r²SCAN+U run on LiCrP2O7 [P21] finished: magnetic moment at the Cr site = 2.43 μB
DFT-r2SCAN run on tetragonal Zr₄NiGe [P4/mcc, #124] finished: magnetic moment at the Zr site = 0.04 μB
r²SCAN+rVV10 run on Rb3CeNp2S6 [C2/m] finished: magnetic moment at the Ce site = 1.04 μB, magnetic moment at the Np site = 3.64 μB
DFT-r2SCAN run on Ti2CoCu [P4/mmm] finished: magnetic moment at the Ti site = -0.46 μB, magnetic moment at the Co site = 1.54 μB, magnetic moment at the Cu site = -0.09 μB
DFT-r2SCAN run on hexagonal YbRh₆As₄ [P6̄m2, #187] finished: magnetic moment at the Yb site = 0.14 μB
DFT-r2SCAN run on NbMnFe4 [F-43m] finished: magnetic moment at the Nb site = -0.97 μB, magnetic moment at the Mn site = 3.67 μB, magnetic moment at the Fe site = 2.53 μB
r²SCAN+rVV10 run on monoclinic Rb₂PuS₃ [C2/m, #12] finished: magnetic moment at the Pu site = 4.07 μB
DFT-r2SCAN run on orthorhombic Nb₆Cr₅Mn [Immm, #71] finished: magnetic moment at the Mn site = 0.70 μB